{"compound": "adsorbed cyclo[CH2CH2CH2CH2CH] on the Al-terminated Al3Ti(110) surface", "method": "rev-vdW-DF2", "d_min(C–Al), adsorbate C to surface Al [Å]": 2.05, "maximum C-C bond length within the adsorbate [Å]": 1.55}
{"compound": "CCCC adsorbed on Al-terminated θ-CuAl2(001)", "method": "rev-vdW-DF2", "d_min(C–Al), adsorbate C to surface Al [Å]": 1.98, "maximum C-C bond length within the adsorbate [Å]": 1.39}
{"compound": "CH2CCHCCH adsorbed on the Al-terminated RuAl(100) surface", "method": "rev-vdW-DF2", "d_min(C–Al), adsorbate C to surface Al [Å]": 2.06, "d_min(C–Ru), adsorbate C to surface Ru [Å]": 2.15, "C–H bond distance in the adsorbate [Å]": 1.10, "maximum C-C bond length within the adsorbate [Å]": 1.46}
{"compound": "CCCCC on the mixed aluminum/scandium-terminated Al3Sc (111) surface", "method": "rev-vdW-DF2", "d_min(C–Al), adsorbate C to surface Al [Å]": 2.08, "d_min(C–Sc), adsorbate C to surface Sc [Å]": 2.27, "maximum C-C bond length within the adsorbate [Å]": 1.37}
{"compound": "cyclo[CCHCHCHCH] adsorbed on Al/Ni-terminated NiAl(110)", "method": "rev-vdW-DF2", "d_min(C–Al), adsorbate C to surface Al [Å]": 1.99, "d_min(C–Ni), adsorbate C to surface Ni [Å]": 2.09, "maximum C-C bond length within the adsorbate [Å]": 1.46, "C–H bond distance in the adsorbate [Å]": 1.09}
{"compound": "CH2CHCCH adsorbed on the Al-terminated Al3Ta(110) surface", "method": "rev-vdW-DF2", "d_min(C–Al), adsorbate C to surface Al [Å]": 2.01, "d_min(C–Ta), adsorbate C to surface Ta [Å]": 2.26, "maximum C–H bond distance in the adsorbate [Å]": 1.11, "maximum C-C bond length within the adsorbate [Å]": 1.54}
{"compound": "Al(CH3)3I adsorbed on an aluminum-terminated γ-TiAl(110) slab", "method": "rev-vdW-DF2", "d_min(C–Al), adsorbate C to surface Al [Å]": 2.46, "d_min(I–Al), adsorbate I to surface Al [Å]": 2.76, "maximum Al–C bond distance in the adsorbate [Å]": 2.05, "Al–I bond distance in the adsorbate [Å]": 2.85}
{"compound": "GaEt3 adsorbed on bare α-Al2O3(0001)", "system": "coverage 0.73 per nm², intact", "method": "r2SCAN+rVV10", "remark": "at best metastable, as a reacted form is lower in r2SCAN+rVV10", "d_min(C_ads-Al_surf) [Å]": 2.07, "d_min(Ga_ads-O_surf) [Å]": 2.02, "largest change in Ga–C bond distance upon adsorption [Å]": 0.322, "largest change in C–H bond distance upon adsorption [Å]": 0.017, "largest Δd(C-C) on adsorption [Å]": 0.010}